TASK gives the (V_O + N) complex near the SiO$_{2}$/Si$_{0.75}$Ge$_{0.25}$(001) interface with Si$_{0.75}$Ge$_{0.25}$ coherently strained to Si (z = 0.3 Å into Si$_{0.75}$Ge$_{0.25}$, with z = 0 at interface 1) (remark: one site in one model; one charge is only metastable; the same calculation in HSE06 missed its lab check) an ε(0/-1) − E$_{VBM}$, Si$_{0.75}$Ge$_{0.25}$ of -0.26 eV.
PBE0-D3(BJ)//ωB97X-D3(BJ) gives the ligand-exchange pathway from Ta(CH$_{3}$)$_{3}$Cl$_{2}$ + GeH$_{4}$ to TaH(CH$_{3}$)$_{2}$Cl$_{2}$ + GeH$_{3}$CH$_{3}$ in the gas phase (remark: not checked against measurements) a ΔH‡(298 K) relative to separated reactants on the singlet surface of 133.4 kJ/mol.
RPBE gives an O–vacancy defect pair ($\mathrm{O_{i}}$–$\mathrm{V_{Al}}$) in Pd$_{2}$Al$_{3}$ (space group P$\bar{3}$m1) (Al(2d) vacancy) (remark: not checked against measurements; a lower pair with a displaced host atom isn't counted; only metastable, as the same atoms are lower as a pair) a ΔE$_{f}$ relative to the most stable O site (Pd-rich limit set by E$_{f}$ = 0 for a native defect) of 1.81 eV, a ΔE$_{f}$ relative to the most stable O site (Al-rich limit set by E$_{f}$ = 0 for a native defect) of 2.88 eV and a formation energy relative to the most stable O site, at the midpoint of the chemical potential range of 2.15 eV.
HSE06 ΔSCF on r2SCAN+rVV10 geometries gives an Al atom (in C6H20AlN3; bonded to 3 N, and to O of the surface) of reacted Al(NMe2)3 (turned into C6H20AlN3 (with H2 from the slab, on O)) on α-quartz SiO2(0001) with 9.7 geminal silanols per nm² (coverage 0.70 per nm²) (remark: not checked against measurements; other products may be lower) a core-level Al 2p3/2 binding-energy shift (relative to Al bonded to 3 N in gaseous Al(NMe2)3) of 1.52 eV.
HSE06 on r2SCAN geometries predicts that a Ga atom (bonded to 4 O at 1.82 to 1.87 Å) in amorphous In-Ga-O with In:Ga = 1:2 (defect-free quenched configuration #4) (remark: such values missed their lab check; a learned potential made the glass) has a quadrupole interaction constant C_Q of the ⁷¹Ga nucleus of -19.9 MHz.
PBEsol (partly with r2SCAN force constants) + T-matrix predicts that interstitial C in MgO (space group Fm-3m) (neutral, 2 unpaired electrons) (remark: not checked against measurements; leaves out scattering by the defect's spin or reorientation) has a ν$_{res}$, lowest resonant scattering frequency of phonons, sharp or broad, from phase shifts of 4.7 THz.
r2SCAN+rVV10 gives an O vacancy with 2 N in place of 2 O beside it near the interface of amorphous Al2O3 on monolayer MoS2 (1.5 Å into the amorphous Al2O3 from interface 1) (remark: one site in one model; a metastable level in HSE06; includes a wider rearrangement of the stack; the same calculation in HSE06 missed its lab check) a (+2/+1) charge transition level above the VBM of monolayer MoS$_{2}$ of 0.08 eV.
r2SCAN + harmonic transition-state theory predicts that an O vacancy close to the interface between Al$_{2}$O$_{3}$ and 4H-SiC(0001) (3.4 Å into the amorphous Al2O3 from interface 1, the Si face, (0001), of 4H-SiC against Al2O3, total charge +1, reaction: H in the O vacancy → the vacancy + H on a nearby anion) (remark: one path at one site in one model; may include a change elsewhere in the stack; more than one step, with one saddle converged; the products have a lower arrangement; only H's modes are counted; no tunnelling; not checked against measurements) has a reverse H/D kinetic isotope effect at 125 °C of 5.1 and a reverse H/D kinetic isotope effect at 400 °C of 2.7.
LAK ΔSCF on r2SCAN geometries predicts that an In atom (with a share of the trapped electrons; neighbours O at 2.06, 2.15, 2.33 and 2.64 Å; nearest metal Zn at 2.53 Å; 3.44 Å from the defect) at interstitial H (charge -1; as a hydroxyl; nearest metals Zn at 2.3 Å, Zn at 2.4 Å, Ga at 2.6 Å, Zn at 2.8 Å and Ga at 3.1 Å) in amorphous InGaZnO_x (In/Ga/Zn molar ratio 1/2/1) (remark: not checked against measurements; a learned potential made the glass; metals trap two of the electrons, and in HSE06 such forms are almost never as stable as charge +1; without the cell's charged background, about 0.2 eV higher per unit of positive charge) has an In 3d core-level binding energy shift relative to the In average in the defect-free film of -0.36 eV.
harmonic transition-state theory on rev-vdW-DF2 predicts that the dissociation of adsorbed Al(CH$_{3}$)$_{2}$Cl into adsorbed Al(CH$_{3}$)Cl and CH$_{3}$ on the Al/Co-terminated CoAl(110) surface bearing 3.3 CH$_{2}$CHCH$_{2}$ per nm² (0.91 nm² of surface per periodic cell) (remark: this method missed its lab check on clean surfaces' barriers; the barrier may be too high, as the path starts above the reactants' lowest state; the saddle has no imaginary mode on a rigid slab; may be too fast, as any rise to the separated fragments isn't counted) has a log10(k$_{1}$/s⁻¹), forward step, T = 200 °C of 5.1, a log10(k$_{1}$/s⁻¹), forward step, T = 300 °C of 6.3, a log10(k$_{1}$/s⁻¹), forward step, T = 400 °C of 7.1 and a log10(s$_{r}$) at 300 °C, with s$_{r}$ the reactive sticking coefficient without blocking by the layer of -0.4.
LC-ωPBE-D3(BJ)/SMD//B3LYP-D4 gives Ge–Si bond cleavage in Ge(SiH$_{3}$)$_{2}$F-SiH$_{3}$ (a cluster model of SiGe) by OH⁻ in aqueous solution (extra explicit waters: 3, etchant: 1 M, mechanism: associative) (remark: this method missed its lab check; the change with temperature is unreliable; ωB97M-V's barriers for Ge and SiGe are far above those from measured etch rates) a log10 k (Eyring, per bond, k in s⁻¹, 80 °C, 1 M etchant) of -5.4.
r2SCAN+rVV10//rev-vdW-DF2 gives the decomposition of surface-bound SiH(CH$_{3}$)$_{3}$ to surface-bound Si(CH$_{3}$)$_{3}$ and H on Mo(110) with 4.5 coadsorbed N(CH$_{3}$)$_{2}$ per nm² (1.12 nm² of surface per periodic cell) (remark: the same calculation in rev-vdW-DF2 missed its lab check on clean surfaces' barriers; the layer rearranges into a higher form than its reference, and a lower one may exist) a forward barrier E$_{a}$,fwd, referenced to the adsorbed reactant of 1.17 eV and an E$_{a}$,app (from the gas-phase reactant) of 0.80 eV.